When Al6P5As (C222, No. 21) is calculated with DFT (PBEsol), the hole mass (harmonic mean over directions) is 0.321 m_e. When Zr2Ti4NbN7 (R-3m, No. 166) (+1.5% biaxial strain in the (0001) plane, other dimensions held) is calculated with DFT-LDA, the density of states within about 0.4 eV of the Fermi level is 0.417 states/eV per atom.